First-principles data

tetragonal Ba₂TiSnO₆ (#123), at the lattice parameters of Sr₂TiSnO₆; LAK (remark: doubtful); hole effective mass (harmonic mean over directions): 1.293 m_0